First-principles data

formula, space group, system, theory, result
PdAu2, "C2/m, monoclinic", -, r²SCAN, mean atomic volume 16.6 Å³/atom
Fr3CsPt2H4, "Amm2, orthorhombic", -1.5% biaxial strain in the (100) plane, HSE, mean atomic volume 27.5 Å³/atom
cubic cadmium peroxide, -, -, GGA-PBEsol, static dielectric constant 10.2
CdZn3Se3Te, P3m1, -, PET-MAD-S 1.6 (machine-learned potential), mean atomic volume 25.7 Å³/atom